Simulation summary

- baddeleyite-type HfO2, tin–zirconium complex (Sn_Hf–Zr_Hf), charge -1, spin 1/2, about C1 symmetry, nucleus: O with 3 Hf at 2.10 to 2.21 Å and 1 Sn at 2.35 Å, 2.35 Å from the atom with the most spin: DD-PBE0 on HSE06 geometries (remark: this charge is never the stable one) isotropic ¹⁷O hyperfine coupling a -60.5 MHz, axial ¹⁷O hyperfine coupling b (A∥ = a + 2b) -6.17 MHz, quadrupole coupling eQVzz/h of ¹⁷O -1.41 MHz, net spin on the atom (in its Voronoi cell) 0.056 electrons
- interstitial N2 molecule in a-InGaO with In:Ga = 1:1, void-adjacent site average: HSE06 hybrid DFT (remark: a learned potential made the glass; not checked against measurements; a lower hop is often missed; one hop doesn't show how mobile it is) lowest single-hop barrier (charge 0, N2 moves to another place) 2.07 eV
- Cu(111) (clean surface), adsorbed product of the step SiHMe3 → SiMe3* + H*, surface concentration Γ = 1.14 nm⁻²: r²SCAN on r²SCAN+rVV10 geometries (remark: the product may have lower forms) work function with the adsorbate 4.30 eV
- bare InAs(111)B surface in its (2×2) phase, neutral Ga atom on In's site, lateral cell area of 1.92 nm²: rev-vdW-DF2//r²SCAN+rVV10 (remark: r2SCAN+rVV10 missed its lab check) segregation energy from the sixth atomic layer to the second atomic layer (negative if favourable) -0.12 eV, segregation energy from the sixth atomic layer to the fourth atomic layer (negative if favourable) 0.08 eV
- rutile SnO2 (No. 136), substitutional technetium on the tin site (Tc_Sn), charge +1, spin 1, about C2h symmetry, nucleus: Sn with 6 O at 2.06 to 2.10 Å, 3.73 Å from the atom with the most spin, mean of 2 alike: PBEsol on HSE06 geometries net spin on the atom (in its Voronoi cell) 0.003 electrons
- reactant-side complex (gas-phase ligand exchange, MoBr4 + SiH2I2 → MoBr3I + SiH2BrI), spin triplet: r²SCAN-D4//ωB97X-D3(BJ) (remark: not checked against measurements) enthalpy at 298 K relative to the separated reactants -3.7 kJ/mol
- Ge dangling bond back-bonded to two Ge and one O near the HfO2/Ge(001) interface, 0.4 Å into the Ge from interface 2, the lower (001) face of Ge against HfO2, total charge 0, reaction: Ge• + H2O → Ge-OH + H: r2SCAN meta-GGA (remark: one path at one site in one model; the start was held apart, and is no minimum; the released atom ends up bonded, not free; may include a change elsewhere in the stack; the path dips below its start; not checked against measurements) energy of the initial state relative to the neutral dangling bond alone and H2O in the gas -0.06 eV
- intermediate of the gas-phase protolysis Ti(CH3)2Cp2 + HI → Ti(CH3)Cp2I + CH4, singlet state, with the old Ti-C and the new H-C as its only reacting bonds: ωB97X-D3(BJ) H-C distance (bond that the reaction forms) 1.12 Å, H-C Mayer bond order (bond that the reaction forms) 0.81